compound; space group; system; theory; V/N [Å^3/atom]
PdAuSn8; C222; -; DFT-r2SCAN; 24.8
ordered Cd0.5Zn0.5Te; P3m1, no. 156; under uniaxial strain of +0.8% in the [1-100] direction; DFT-PBEsol; 31.1
Ge5C3; P3m1; at 12 GPa; DFT (LDA); 12.2
Ta3SeI7; P63mc; at 2 GPa; PET-MAD-S 1.6+D3(BJ) (machine-learned potential); 29.0